DFT results

* tetragonal Cr<sub>2</sub>MnV<sub>5</sub> (I4/mmm, no. 139): r2SCAN (remark: doubtful) Poisson's ratio (Voigt–Reuss–Hill average) 0.424
* BaIrGa2 (Cmmm): BEEF-vdW calculated band gap 0.00 eV